First-principles data

We ran LAK with a full core hole on r²SCAN geometries on an O atom (of a hydroxyl; neighbours Ga at 1.87 Å (which has 5 O), In at 2.10 Å (6 O); H at 0.995 Å; 1.0 Å from the defect) at interstitial H (charge +1; as a hydroxyl; nearest metals Ga at 2.3 Å, In at 2.6 Å, Ga at 2.6 Å, Zn at 2.7 Å and Ga at 2.9 Å) in InGaZnO4 in the amorphous state (remark: such values missed their lab check; a learned potential made the glass) and found that its shift in the O K-edge absorption threshold with respect to the same atom without the defect is 2.53 eV and its O K-edge absorption centroid shift relative to the same atom without the defect is 1.06 eV.